Simulation summary

Calculations on cubic AuS [Fm3̄m] with PW91 yield a D(E) averaged from about 0.2 eV below to about 0.2 eV above E_F of 0.481 states/eV per atom, an average electron speed at the Fermi level of 9.571 10⁵ m/s and an energy relative to wurtzite of -15.69 meV/atom.
Calculations on Ni2In3 [P-3m1] (+0.5% biaxial strain in the (11-20) plane) with DFT-PBEsol yield a D(E) averaged from about 0.2 eV below to about 0.2 eV above E_F of 0.330 states/eV per atom and an average in-plane normal stress (+ tensile, − compressive) of 0.951 GPa.
With revPBE, we obtain for Hf4NbN5 [I4/mmm] (+2.4% biaxial strain in the (100) plane) (remark: doubtful) a D(E) averaged from about 0.2 eV below to about 0.2 eV above E_F of 0.337 states/eV per atom.
Calculations on rhombohedral GeSb₂Te₄ [R3̄m] with rVV10 yield a D(E) averaged from about 0.2 eV below to about 0.2 eV above E_F of 0.295 states/eV per atom and a ΔE (vs. I4̄m2 phase) of -1.46 meV/atom.
Calculations on tetragonal InLiCs₂I₆ [P4/mmm] with DFT (LDA) (remark: doubtful) yield a D(E) averaged from about 0.2 eV below to about 0.2 eV above E_F of 0.160 states/eV per atom.
With DFT-PBE, we obtain for orthorhombic NiAuPtFe [Pmmm] (remark: not the ground state) a D(E) averaged from about 0.2 eV below to about 0.2 eV above E_F of 0.957 states/eV per atom, an average electron speed at the Fermi level of 2.652 10⁵ m/s, a spin polarization near the Fermi level of -68.27 % and a largest single-site spin moment (m_max) of 3.169 μB.
With vdW-DF, we obtain for tetragonal Co₅NbTa₂Ti₂ [P4/mmm] (under biaxial strain of -1.5% in the (110) plane) a D(E) averaged from about 0.2 eV below to about 0.2 eV above E_F of 1.310 states/eV per atom and an average in-plane normal stress (+ tensile, − compressive) of -2.701 GPa.
With DFT-PBEsol, we obtain for zeta′-GaAg₂ (under biaxial strain of -0.5% in the (0001) plane) (remark: doubtful) a D(E) averaged from about 0.2 eV below to about 0.2 eV above E_F of 0.297 states/eV per atom.